Calculated properties

RuPtAl4 [R-3m], Hg substituting for Al (4-fold site), 1 in 16 | PET-OMat-S (machine-learned potential) | substitution energy: 1.77 eV
HfTaNb2S8, Se substituting for S (Se_S) (next to 2 Nb and 1 Ta) in a sheet, 1 in 24 | SevenNet-l3i5 (machine-learned potential) | substitution energy: 0.27 eV
LaY5N6 [C2/m, #12], Sr substituting for Y (Sr_Y) (site 2 of 3), 1 in 20 | r²SCAN | substitution energy: 3.41 eV
strontium orthostannate (Sr2SnO4) [Cmce, #64], Ta substituting for Sn (Ta_Sn), 1 in 4 | r²SCAN | substitution energy: -2.61 eV
Ag3Cu4 [I4/mmm], Ni substituting for Ag (12-fold site), 1 in 15 | MACE-MPA-0 (machine-learned potential) | substitution energy: 0.72 eV
Mg3In [P63/mmc], Pb substituting for In, 1 in 12 | r2SCAN+rVV10 (remark: doubtful) | substitution energy: 0.15 eV
silver aluminum oxide (AgAlO2) [P6_3/mmc, #194], Fe substituting for Al (Fe_Al), 1 in 8 | r²SCAN | substitution energy: 4.52 eV
ordered Sn0.5Ge0.5Te [Pm, #6], In substituting for Ge (In_Ge) (site 2 of 2), 1 in 8 | HSE06 (remark: doubtful: it includes the strain energy of another functional's geometry) | substitution energy: -0.49 eV
Sr5PtAg2 [P-1, #2], Co substituting for Pt (Co_Pt), 1 in 4 | r2SCAN+rVV10 | substitution energy: 3.85 eV
iridium (Ir) [I4/mmm, #139], Nb substitutional (Nb_Ir), 1 in 36 | LDA (remark: doubtful: it includes the strain energy of another functional's geometry) | substitution energy: -2.19 eV
Zn3Ga2Se6 [R3, #146], In substituting for Zn (In_Zn), 1 in 9 | PBEsol | substitution energy: 1.39 eV
Ru2Si [Pnma], Mn substituting for Si, 1 in 8 | LDA (remark: doubtful: it includes the strain energy of another functional's geometry) | substitution energy: 1.29 eV
TiMnFe4 [F-43m, #216], Nb substituting for Ti (Nb_Ti), 1 in 4 | r2SCAN+rVV10 (remark: doubtful) | substitution energy: 0.09 eV
AlB2P3 [P63mc], Ga substituting for B (site 2 of 2), 1 in 16 | PET-MAD-S 1.6 (machine-learned potential) | substitution energy: 0.44 eV
Hf2TiPd4As4 [P1, #1], Sc substituting for Hf (Sc_Hf) (15-fold site), 1 in 6 | HSE06 (remark: doubtful: it includes the strain energy of another functional's geometry) | substitution energy: -0.46 eV
Hg3SeTe2 [P3m1, #156], I substituting for Te (I_Te) (site 3 of 4), 1 in 16 | HSE06 (remark: doubtful: it includes the strain energy of another functional's geometry) | substitution energy: -0.12 eV